First-principles data

[r2SCAN+rVV10] C21H14F2O2 (P-1): electron mass (at 16° from [101]) = 2.8 m_e, electron mass (at 17° from a) = 13 m_e, electron mass (at 9° from the normal to the ac plane) = 43 m_e
[r2SCAN+rVV10] K4Np3PuS8 (R-3m): electron mass (in the ab plane) = 4.0 m_e
[DFT (r2SCAN)] RaSi7P10 (P1): electron mass (at 15° from [01−1]) = 0.25 m_e, electron mass (at 13° from [011]) = 0.39 m_e, electron mass (at 12° from the normal to the bc plane) = 1.1 m_e
[DFT (r2SCAN)] In2(HPO3)3 (P6_3/m): electron mass (in the ab plane) = 0.96 m_e, electron mass (along c) = 1.2 m_e
[r2SCAN+rVV10] Ag2Hg3US6 (C2/m): electron mass (at 6° from c) = 27 m_e
[DFT (r2SCAN)] SrPbBi2TiNb2O12 (I4mm): electron mass (in the ab plane) = 0.32 m_e
[r2SCAN+rVV10] Ca2LaUS6 (R3): electron mass (in the ab plane) = 10 m_e
[r2SCAN+U] FeGaSbO6 (C2/c): electron mass (along [101]) = 0.54 m_e, electron mass (along b) = 4.0 m_e, electron mass (at 26° from [10−1]) = 9.2 m_e
[DFT (r2SCAN)] LaBi3V4O16 (C222): electron mass (along a) = 0.81 m_e, electron mass (along b) = 6.8 m_e
[DFT (r2SCAN)] In2TiO5 (Pnma): electron mass (along a) = 0.30 m_e, electron mass (along b) = 0.32 m_e, electron mass (along c) = 0.36 m_e
[r2SCAN+rVV10] RbPtPaTe3 (Cmcm): electron mass (along a) = 6.3 m_e
[DFT (r2SCAN)] Li2SeO4·H2O (P2_1): electron mass (along b) = 0.67 m_e, electron mass (at 19° from a) = 0.70 m_e, electron mass (at 19° from the normal to the ab plane) = 0.80 m_e
[r2SCAN+rVV10] C10H12AgN7O3 (P-1): electron mass (at 15° from [1−10]) = 25 m_e
[r2SCAN+rVV10] K4Y3ScSe8 (R-3m): electron mass (in the ab plane) = 0.68 m_e, electron mass (along c) = 1.1 m_e
[r2SCAN+rVV10] Tm(OH)2Br (P2_1/m): electron mass (at 7° from [101]) = 0.78 m_e, electron mass (along b) = 0.97 m_e, electron mass (at 14° from [10−1]) = 2.4 m_e
[DFT (r2SCAN)] CaBi4Si3O13 (P6_3): electron mass (in the ab plane) = 3.0 m_e, electron mass (along c) = 1.8 m_e
[DFT (r2SCAN)] BiPtO3 (P21/m): electron mass (along b) = 0.96 m_e, electron mass (at 2° from a) = 1.4 m_e, electron mass (at 2° from the normal to the ab plane) = 5.2 m_e
[DFT (r2SCAN)] Sb5O6(PO4) (P212121): electron mass (along b) = 1.3 m_e, electron mass (along a) = 3.0 m_e, electron mass (along c) = 22 m_e
[DFT (r2SCAN)] K2PdF4 (C2/m): electron mass (along b) = 2.5 m_e, electron mass (normal to the ab plane) = 27 m_e
[DFT (r2SCAN)] RaBeH4 (Ama2): electron mass (along a) = 0.50 m_e, electron mass (along b) = 0.58 m_e, electron mass (along c) = 0.65 m_e
[r2SCAN+U] NiSeO2 (P1): electron mass (at 6° from a) = 1.7 m_e, electron mass (at 9° from the normal to the ac plane) = 10 m_e, electron mass (at 4° from the normal to the ab plane) = 32 m_e
[r2SCAN+U] Cs2RbUCl6 (Pmmn): electron mass (along c) = 0.52 m_e, electron mass (along a) = 0.53 m_e, electron mass (along b) = 0.55 m_e
[r2SCAN+rVV10] SnGe2F6 (C2/c): electron mass (at 6° from a) = 0.91 m_e, electron mass (along b) = 1.1 m_e, electron mass (at 6° from the normal to the ab plane) = 1.4 m_e
[r2SCAN+rVV10] Bi3ScSe6 (P21/m): electron mass (at 3° from a) = 0.23 m_e, electron mass (along b) = 0.97 m_e, electron mass (at 3° from the normal to the ab plane) = 1.7 m_e